At the r²SCAN+SOC level, ZrCuSiAs-type LaZnAsO (remark: The undoped crystal's own electrons and holes change the coefficient by 10 μV/K or more up to 10¹⁸ per cm³ at 900 K, and the second set's often at heavier doping and lower temperature too. Those values hang on the gap, and on giving electrons and holes the same relaxation time. r2SCAN usually makes a gap too narrow. HSE06 gives these bands a gap of 1.21 eV) shows an intrinsic a-axis thermopower at 600 K of -262 uV/K, an intrinsic a-axis thermopower at 900 K of -174 uV/K, an intrinsic Seebeck coefficient along the c axis at 600 K of -298 uV/K and an intrinsic Seebeck coefficient along the c axis at 900 K of -215 uV/K.